Within r²SCAN+rVV10//rev-vdW-DF2, the reaction MoO2Cl2* + Zn* → MoO2Cl* + ZnCl* on Mo(110) (remark: the same calculation in rev-vdW-DF2 missed its lab check; only an estimate, as no saddle converged) is found to have a barrier height from the separately adsorbed reactants of 0.89 eV.
Within transition-state theory on r²SCAN+rVV10, the reaction Mo(NtBu)2(NMe2)2 → Mo(NtBu)2(NMe2)* + NMe2* (Mo(NtBu)2(NMe2)2 = bis(tert-butylimido)bis(dimethylamido)molybdenum) on pristine TiN(100) (1.78 nm² cell, gas at 10 Pa) (remark: this method missed its lab check on sticking probabilities; the product can fall back, so it assumes a further step that takes 1 s) is found to have a log10 of the net turnover frequency in s⁻¹ at 150 °C, neglecting competing reactions of -2.1, a log10 of the net turnover frequency in s⁻¹ at 250 °C, neglecting competing reactions of 0.3, a log10 of the net turnover frequency in s⁻¹ at 350 °C, neglecting competing reactions of 0.6 and a log10 of the net turnover frequency in s⁻¹ at 450 °C, neglecting competing reactions of 0.8.
Within rev-vdW-DF2//r²SCAN+rVV10, the reaction AlEt3 → AlEt2* + Et* (AlEt3 = triethylaluminium) at a full inhibitor layer of aniline (bound by aniline → C6H6N* + ½ H2; 2.0 per nm²), less one molecule per cell, on bare W(110) (1.48 nm² cell) (remark: not checked against measurements; an unconfirmed saddle) is found to have an apparent barrier (transition state vs. separated reactants) of -2.06 eV, an activation energy from the adsorbed state of 0.11 eV and an inhibitor-induced shift in transition-state energy (inhibited minus uninhibited surface, each at its best site) of 0.20 eV.
The reaction SiH3Cl(g) → SiH2Cl* + H* (dissociative adsorption) at two neighbouring rebonded atoms at a step's foot (bare Si and bare Si) on clean 2×1-reconstructed Si(001) surface containing rebonded SB steps (4.73 nm² cell) was studied in transition-state theory on r²SCAN+rVV10 (remark: this method missed its lab check on barriers; the steps were kept buckled, though a level form with spins is lower in some methods), where its log10 of the gas-surface reaction rate in s⁻¹ per free site at a reactant gas pressure of 1 Torr and 400 °C equals 4.3, its log10 of the gas-surface reaction rate in s⁻¹ per free site at a reactant gas pressure of 1 Torr and 600 °C equals 3.8, its log10 of the gas-surface reaction rate in s⁻¹ per free site at a reactant gas pressure of 1 Torr and 800 °C equals 3.6, its log10 of the gas-surface reaction rate in s⁻¹ per free site at a reactant gas pressure of 1 Torr and 1000 °C equals 3.4, its lg(k/s⁻¹), adsorbed state → TS, at 400 °C equals 11.0 and its lg(k/s⁻¹), adsorbed state → TS, at 600 °C equals 11.2.
the reaction Cu(acac)* → Cu(CH3C(O)CHC(CH2)O)* + H* on Al-terminated θ-CuAl2(001) (acac: acetylacetonate) was studied in RPBE//rev-vdW-DF2 (remark: this method puts whole depositions too far uphill; the surface itself rearranges), where its ΔE of reaction with adsorbates at infinite separation equals 0.33 eV.
Within HSE06, an amorphous Al2O3/bixbyite In2O3(001) heterostructure containing a near-interface Zn_In center with extra H (3.9 Å into the bixbyite In2O3 from interface 1) (remark: one site in one model; this method missed its lab check) is found to have a thermodynamic charge transition level ε(+2/0) above the valence-band maximum of bixbyite In2O3 of 0.52 eV.
a (011) twin boundary containing interstitial N atoms in TiSi2 (Strukturbericht C54) (3.53 solute atoms per nm², with a the shortest axis and c the longest) was studied in r²SCAN + Landauer transport (remark: this method missed its lab check on pure metals' clean boundaries), where its ΔRA relative to the clean boundary equals 0.783 fΩ m², its areal resistance equals 1.61 fΩ m², its 1 − T̄ (T̄ = mean electron transmission probability) equals 49.6 % and its area-normalised Landauer conductance, G/A equals 0.3086 ×10¹⁵ S/m².
Within HSE06 on r²SCAN geometries, an In atom (bonded to 6 O; 2.76 Å from the defect) at interstitial H (charge -1; as a hydroxyl; nearest metals Ga at 2.4 Å, In at 2.5 Å, In at 2.6 Å, In at 2.8 Å and Ga at 3.0 Å) in reduced-density amorphous InGaZnO4 (ρ = 4.75 g cm⁻³) (remark: such values missed their lab check, which had only other elements; a learned potential made the glass; it may ionize in a larger cell; metals trap two of the electrons, and in HSE06 such forms are almost never as stable as charge +1) is found to have a QCC C_Q for In-115 of 238 MHz.
Within r²SCAN ΔSCF on r²SCAN+rVV10 geometries, a Si atom (bonded to 4 Cl) of intact adsorbed SiCl4 on clean Ru(0001) surface (coverage 0.99 per nm²) (remark: not checked against measurements; at best metastable, as a reacted form is lower) is found to have an EB(Si 2p3/2) + Φ(adsorbate-free surface) − EB(Si 2p3/2 of Si bonded to 4 Cl in gas-phase SiCl4) of -1.82 eV, an initial-state Si 2p3/2 CLS vs Si bonded to 4 Cl in SiCl4(g), after adding Φ of the adsorbate-free surface of 1.36 eV and a core-hole relaxation component of the silicon 2p3/2 binding energy shift relative to Si bonded to 4 Cl in an isolated SiCl4 molecule, vacuum-aligned by adding the work function of the adsorbate-free slab of -3.18 eV.
Within harmonic transition-state theory on rev-vdW-DF2, the decomposition of chemisorbed or physisorbed AlH(CH3) to surface-bound Al(CH3) and H on Al/Ir-terminated IrAl(110) (remark: this method missed its lab check on barriers; a bond is so stretched that an adsorbate may be little more than its pieces) is found to have a log10(kf/s⁻¹) at 200 °C of 12.0, a log10(kf/s⁻¹) at 300 °C of 12.2 and a log10(kf/s⁻¹) at 400 °C of 12.4.
A pair made of the oxygen vacancy and oxygen-site nitrogen (VO–NO) in ferroelectric orthorhombic HfO2 (charge 0, spin 1/2, on the O site with 3 Hf at a mean 2.10 Å and the O site with 4 Hf at a mean 2.18 Å, about C1 symmetry, nucleus: Hf with 6 O at 2.10 to 2.21 Å, with the most spin) was studied in HSE06 (remark: hardly checked against measurements for such a metal; the electron may be partly the host's own; the orbital term is left out, and may be large; the isotropic part lacks core polarization), where its isotropic hyperfine coupling constant of ¹⁷⁷Hf equals 239 MHz and its b(¹⁷⁷Hf) in A∥ = a + 2b equals 15.0 MHz.
TiO2 with a rutile-type crystal structure ((111) film at +2% biaxial strain, space group C2) was studied in r²SCAN+rVV10 (remark: not checked against measurements; functionals give different space groups), where its elastic strain energy relative to the stress-free state equals 29.4 meV per formula unit and its average biaxial stress (+ tensile, − compressive) equals 6.9 GPa.